At the r2SCAN level, ZnH₂C₄O₄ (C2/c) shows an average Bader charge of Zn of 1.41 e, an average Bader charge of H of 0.13 e, an average Bader charge of C of 0.84 e and an average Bader charge of O of -1.25 e.